First-principles data

| crystal | case | functional | average nearest-neighbor distance [Å] | film thickness measured between the outermost atomic centers [Å] | minimum nearest-neighbour distance [Å] |
|---|---|---|---|---|---|
| cotunnite-type europium dichloride(010) surface | 8.8 Å film | DFT-PBEsol | 2.838 | 9.681 | 2.838 |